Simulation summary

| Compound | Space group | Case | Functional | Result |
|---|---|---|---|---|
| ordered ZnSnSb1.5P0.5 | C2 | at 300 K | r2SCAN+rVV10 | κL 10 W/m·K; isotopically pure lattice thermal conductivity 11 W/m·K; κph with boundary scattering for 100 nm grains 4.5 W/m·K; thermal diffusivity of the lattice 7.7 mm²/s; heat capacity at constant volume (Cv) 1.37 MJ/(m³ K); mode-heat-capacity-weighted average anharmonic linewidth as a percentage of frequency 0.79 |
| BaSn(PO4)2 | P-3 | at 300 K | r²SCAN | κL 2.4 W/m·K; isotopically pure lattice thermal conductivity 2.4 W/m·K; κph with boundary scattering for 100 nm grains 1.9 W/m·K; thermal diffusivity of the lattice 1.2 mm²/s; heat capacity at constant volume (Cv) 2.03 MJ/(m³ K); mode-heat-capacity-weighted average anharmonic linewidth as a percentage of frequency 3.0 |
| Ba3In2P4 | C2/c | at 600 K | r2SCAN+rVV10 | κL 0.84 W/m·K; isotopically pure lattice thermal conductivity 0.84 W/m·K; κph with boundary scattering for 100 nm grains 0.67 W/m·K; thermal diffusivity of the lattice 0.62 mm²/s; heat capacity at constant volume (Cv) 1.36 MJ/(m³ K); mode-heat-capacity-weighted average anharmonic linewidth as a percentage of frequency 4.4 |
| Ru2HfSi | Fm-3m | at 600 K | r²SCAN | κL 8.0 W/m·K; isotopically pure lattice thermal conductivity 8.5 W/m·K; κph with boundary scattering for 100 nm grains 6.3 W/m·K; thermal diffusivity of the lattice 2.9 mm²/s; heat capacity at constant volume (Cv) 2.79 MJ/(m³ K); mode-heat-capacity-weighted average anharmonic linewidth as a percentage of frequency 1.3 |
| Mg3VO4 | Cmmm | at 300 K | r2SCAN+U | κL 32 W/m·K; isotopically pure lattice thermal conductivity 33 W/m·K; κph with boundary scattering for 100 nm grains 18 W/m·K; thermal diffusivity of the lattice 9.6 mm²/s; heat capacity at constant volume (Cv) 3.27 MJ/(m³ K); mode-heat-capacity-weighted average anharmonic linewidth as a percentage of frequency 0.67 |
| NiMnSe2 | P-3m1 | at 300 K | r²SCAN | κL 3.8 W/m·K; isotopically pure lattice thermal conductivity 3.9 W/m·K; κph with boundary scattering for 100 nm grains 3.2 W/m·K; thermal diffusivity of the lattice 1.7 mm²/s; heat capacity at constant volume (Cv) 2.23 MJ/(m³ K); mode-heat-capacity-weighted average anharmonic linewidth as a percentage of frequency 2.2 |
| Sr5Al2As6 | Pbam | at 300 K | r2SCAN+rVV10 | lattice thermal conductivity along the a axis 2.4 W/m·K; lattice thermal conductivity κl in the b direction 2.0 W/m·K; LTC along the c-axis 3.6 W/m·K |
| Bi2MgPdO6 | P2_1/c | at 300 K | r²SCAN | lattice thermal conductivity along the a axis 4.1 W/m·K; lattice thermal conductivity κl in the b direction 3.0 W/m·K; LTC along the c-axis 3.7 W/m·K |